Simulation summary

We ran transition-state theory on optB88-vdW//r2SCAN+rVV10 on the reaction O-[C3H9Si]* + Si(OH)(OtBu)3 → O-Si(OtBu)3* + [C3H9Si]OH (Si(OH)(OtBu)3 = tris(tert-butoxy)(hydroxy)silane) at a full inhibitor layer of (dimethylamino)trimethylsilane (bound by SiMe3(NMe2) + H* → SiC3H9* + C2H7N; 0.7 per nm²) on methyl-terminated amorphous SiO2 with residual OH (2.8 Si-CH3 and 1.4 OH per nm²), a model of SiOCH (A = 1.45 nm², P = 10 Pa) (remark: not checked against measurements; a higher saddle may lie on the way; from a constrained structure, not a true saddle; one patch of a glass that a learned potential made; the slab may have a lower form; with estimated vibrations) and found that its log10 of the rate constant of the reaction from the adsorbed state in s⁻¹ (250 °C) is -19.6.
We ran transition-state theory on HSE06-D3(BJ)//r2SCAN+rVV10 on the reaction [C2H3O2]* + HfCp(OMe)3 → OMe* + [C2H3O2]Hf(C5H5)(OMe)2* (HfCp(OMe)3 = (cyclopentadienyl)trimethoxohafnium) at a full inhibitor layer of acetic acid (bound by AcOH + OH* → C2H3O2* + H2O; 6.7 per nm²), less one molecule per cell, on amorphous HfO2 with 6.7 OH per nm² (1.19 nm² cell, gas at 10 Pa) (remark: not checked against measurements; a higher saddle may lie on the way; an unconfirmed saddle; one patch of a glass that a learned potential made; with estimated vibrations) and found that its log10 of the rate constant of the reaction from the adsorbed state in s⁻¹ (250 °C) is -5.4.
When the reaction [C4H9S]* + HfCp2Cl2 → Cl* + [C4H9S]Hf(C5H5)2Cl (HfCp2Cl2 = dichlorobis(cyclopentadienyl)hafnium) at a full inhibitor layer of butanethiol (bound by BuSH → C4H9S* + ½ H2; 6.1 per nm²), less one molecule per cell, on bare tungsten(110) (A = 1.48 nm², P = 10 Pa) is calculated with transition-state theory on optB88-vdW//r2SCAN+rVV10 (remark: not checked against measurements; from a constrained structure, not a true saddle; the reference layer relaxed to a lower form; with estimated vibrations), the log10 of the rate constant of the reaction from the adsorbed state in s⁻¹ (250 °C) is -37.2.
When the reaction [C6H5S]* + Ru(tmm)(CO)3 → [C6H5S]Ru(tmm)(CO)2* + CO (Ru(tmm)(CO)3 = tricarbonyl(trimethylenemethane)ruthenium) at a full inhibitor layer of benzenethiol (bound by PhSH → C6H5S* + ½ H2; 5.4 per nm²) on bare Cu(111) (1.48 nm² cell, gas at 10 Pa) is calculated with transition-state theory on optB88-vdW//r2SCAN+rVV10 (remark: not checked against measurements; from a constrained structure, not a true saddle; with estimated vibrations), the log10 of the rate constant of the reaction from the adsorbed state in s⁻¹ (250 °C) is -81.0.
We ran transition-state theory on rev-vdW-DF2//r2SCAN+rVV10 on the reaction ZrCp(NMe2)3 → Zr(C5H5)(NMe2)2* + NMe2* (ZrCp(NMe2)3 = (cyclopentadienyl)tris(dimethylamido)zirconium) at a full inhibitor layer of butanethiol (bound by BuSH → C4H9S* + ½ H2; 5.6 per nm²), less one molecule per cell, on clean (100)-oriented TiN surface (A = 1.78 nm², P = 10 Pa) (remark: not checked against measurements; from a constrained structure, not a true saddle; its electronic state is in doubt; the inhibitors move aside, over an unknown barrier; the reference layer relaxed to a lower form; with estimated vibrations) and found that its log10 of the rate constant of the reaction from the adsorbed state in s⁻¹ (250 °C) is -47.1.
We ran transition-state theory on optB88-vdW//r2SCAN+rVV10 on the reaction [C5H14NSi]* + HfCp(NMe2)3 → NMe2* + [C5H14NSi]Hf(C5H5)(NMe2)2* (HfCp(NMe2)3 = (cyclopentadienyl)tris(dimethylamido)hafnium) at a full inhibitor layer of (dimethylamino)trimethylsilane (bound by SiMe3(NMe2) → SiC5H14N* + ½ H2; 1.9 per nm²) on bare Ru(0001) (1.57 nm² cell, gas at 10 Pa) (remark: not checked against measurements; from a constrained structure, not a true saddle; with estimated vibrations) and found that its log10 of the rate constant of the reaction from the adsorbed state in s⁻¹ (250 °C) is -20.6.